| formula | space group | theory | bulk elastic modulus [GPa] |
|---|---|---|---|
| ordered Mg$_{0.75}$Zn$_{0.25}$ | P6$_{3}$/mmc, No. 194 | r²SCAN | 48 |
| K$_{3}$Mn$_{2}$O$_{8}$ | R$\bar{3}$m, No. 166 | r2SCAN+U | 33 |
| K$_{2}$ZnSiTe$_{4}$ | I$\bar{4}$2m, No. 121 | r²SCAN | 21 |